With transition-state theory on optB88-vdW//r2SCAN+rVV10, we obtain for the reaction APTES → C9H22NO3Si* + H* (by N-H scission, opening one of the surface's Si-N bonds; APTES = (3-aminopropyl)triethoxysilane) on amorphous Si3N4 with 4.3×10¹⁴ cm⁻² NH2 and 4.3×10¹⁴ cm⁻² NH (1.16 nm² slab cell, gas phase at 10 Pa) (remark: r2SCAN+rVV10 missed its lab check on sticking probabilities; crowded by its periodic images; its edge-sharing tetrahedra may be unusually reactive; one patch of a glass that a learned potential made; the product can fall back, so it assumes a further step that takes 1 s; the slab has a lower form) a log10 of the site-normalized net reaction rate in s⁻¹ at 150 °C, with competing channels neglected of -1.1, a log10 of the site-normalized net reaction rate in s⁻¹ at 250 °C, with competing channels neglected of -3.2, a log10 of the site-normalized net reaction rate in s⁻¹ at 350 °C, with competing channels neglected of -5.2 and a log10 of the site-normalized net reaction rate in s⁻¹ at 450 °C, with competing channels neglected of -6.7.
Calculations on the reaction PhSH → SPh* + H* (by S-H scission; PhSH = benzenethiol) on Ru(0001) (clean surface) (1.01 nm² slab cell, gas phase at 10 Pa) with transition-state theory on rev-vdW-DF2//r2SCAN+rVV10 (remark: this method missed its lab check on sticking probabilities; the saddle may be that of another motion) yield a log10 of the site-normalized net reaction rate in s⁻¹ at 150 °C, with competing channels neglected of 4.4, a log10 of the site-normalized net reaction rate in s⁻¹ at 250 °C, with competing channels neglected of 4.3, a log10 of the site-normalized net reaction rate in s⁻¹ at 350 °C, with competing channels neglected of 4.3 and a log10 of the site-normalized net reaction rate in s⁻¹ at 450 °C, with competing channels neglected of 4.3.
With transition-state theory on r2SCAN+rVV10, we obtain for the reaction O-[C4H12NSi]* + Ru(EtCp)2 → O-Ru(EtCp)* + [C4H12NSi]EtCp (Ru(EtCp)2 = bis(ethylcyclopentadienyl)ruthenium) at a full inhibitor layer of bis(dimethylamino)dimethylsilane (bound by SiMe2(NMe2)2 + H* → SiC4H12N* + C2H7N; 1.8 per nm²), less one molecule per cell, on amorphous Al2O3 with 7.2 OH per 100 Å² of surface (1.11 nm² slab cell, gas phase at 10 Pa) (remark: not checked against measurements; a higher saddle may lie on the way; from a constrained structure, not a true saddle; one patch of a glass that a learned potential made; the slab has a lower form; with estimated vibrations) a log10 of the site-normalized net reaction rate in s⁻¹ at 150 °C, with competing channels neglected of -42.2, a log10 of the site-normalized net reaction rate in s⁻¹ at 250 °C, with competing channels neglected of -33.4 and a log10 of the site-normalized net reaction rate in s⁻¹ at 350 °C, with competing channels neglected of -27.6.
Calculations on the reaction MoOCl4 → MoOCl3* + Cl* (opening one of the surface's Si-O bonds) on a-SiO2 with a Si-CH3 coverage of 4.1 nm⁻² (1.45 nm² slab cell, gas phase at 10 Pa) with transition-state theory on rev-vdW-DF2//r2SCAN+rVV10 (remark: this method missed its lab check on sticking probabilities; a higher saddle may lie on the way; may include the release of crowding strain; one patch of a glass that a learned potential made; the product can fall back, so it assumes a further step that takes 1 s; the slab may have a lower form; with estimated vibrations) yield a log10 of the site-normalized net reaction rate in s⁻¹ at 150 °C, with competing channels neglected of -20.1, a log10 of the site-normalized net reaction rate in s⁻¹ at 250 °C, with competing channels neglected of -18.8, a log10 of the site-normalized net reaction rate in s⁻¹ at 350 °C, with competing channels neglected of -17.9 and a log10 of the site-normalized net reaction rate in s⁻¹ at 450 °C, with competing channels neglected of -17.2.
With transition-state theory on rev-vdW-DF2//r2SCAN+rVV10, we obtain for the reaction HfCp(NMe2)3 → C11H22HfN3* + H* (by C-H scission; HfCp(NMe2)3 = (cyclopentadienyl)tris(dimethylamido)hafnium) at a full inhibitor layer of butyl(dimethylamino)dimethylsilane (bound by SiMe2(nBu)(NMe2) → SiC8H20N* + ½ H2; 2.0 per nm²) on W(110) (clean surface) (1.48 nm² slab cell, gas phase at 10 Pa) (remark: not checked against measurements; a product has no bond to the surface, and might desorb; assumes that the H is carried off; with estimated vibrations) a log10 of the site-normalized net reaction rate in s⁻¹ at 150 °C, with competing channels neglected of -16.0, a log10 of the site-normalized net reaction rate in s⁻¹ at 250 °C, with competing channels neglected of -14.3 and a log10 of the site-normalized net reaction rate in s⁻¹ at 350 °C, with competing channels neglected of -13.1.
Calculations on the reaction O-H* + Hf(NMe2)4 → O-Hf(NMe2)3* + HNMe2 (Hf(NMe2)4 = tetrakis(dimethylamido)hafnium) at a full inhibitor layer of trichloro(propyl)silane (bound by Si(nPr)Cl3 + H* → SiC3H7Cl2* + HCl; 2.5 per nm²) on amorphous HfO2 with 6.7 OH per 100 Å² of surface (1.19 nm² slab cell, gas phase at 10 Pa) with transition-state theory on rev-vdW-DF2//r2SCAN+rVV10 (remark: not checked against measurements; a higher saddle may lie on the way; a surface atom is drawn up, over an unknown barrier; an unconfirmed saddle; one patch of a glass that a learned potential made; other bonds change too; the separated products may be too high; with estimated vibrations) yield a log10 of the site-normalized net reaction rate in s⁻¹ at 150 °C, with competing channels neglected of -22.0, a log10 of the site-normalized net reaction rate in s⁻¹ at 250 °C, with competing channels neglected of -19.0 and a log10 of the site-normalized net reaction rate in s⁻¹ at 350 °C, with competing channels neglected of -17.0.